DFT results

Within PBE, CsInBrF2 [Imm2] (remark: without LO-TO splitting) is found to have a highest zone-center phonon of 392 cm-1.